We ran DFT (r2SCAN) on the (100) surface of AgSn5Sb4 (I4/mmm) (12.0 Å film) and found that its density of states within about 0.2 eV of the Fermi energy is 0.372 states/eV per atom.